DFT results

compound & symmetry & case & method & remark & result \\
\hline
orthorhombic LuIrSi & Pnma & - & DFT-r2SCAN & - & density 12.87 g/cm³; energy above competing phases -86 meV/atom; cohesive energy 6.56 eV/atom; states at Fermi level 0.28 per eV per atom \\
rhombohedral AsF3 & R3m & - & rev-vdW-DF2 & - & formation energy -2.2 eV per atom \\
ScMnSi & P-62m & no spin & DFT-r2SCAN & - & shear modulus 86 GPa; Young's modulus 216 GPa \\
LiCu3HfTe4 & P-43m & - & r2SCAN+rVV10 & - & magnetic moment 0.0 μB per atom \\
orthorhombic RbNa2P & Pmmn & - & DFT-HSE06 & - & theoretical least direct gap 0.88 eV \\
hexagonal Gd2NiAs2 & P6_3/mmc & - & DFT-r2SCAN & the magnetic order is undecided & magnetic moment 0.0 μB per atom \\
Li2MgPb & F-43m & - & DFT-r2SCAN & - & density 5.05 g/cm³; states at Fermi level 0.079 per eV per atom \\
rhombohedral KNiSe2 & R-3m & - & r2SCAN+rVV10 & the magnetic order is undecided & magnetic moment 0.0 μB per atom \\